MnPdNi2 [No. 123], neutral C interstitial defect (C_i), 32-atom supercell, referenced to the pure elements by GGA-PBEsol => energy of formation 0.13 eV
Sr2OsH6 [No. 225], neutral Os vacancy defect (VOs), 72-atom supercell, referenced to the pure elements by r2SCAN+D3(BJ) => energy of formation 6.64 eV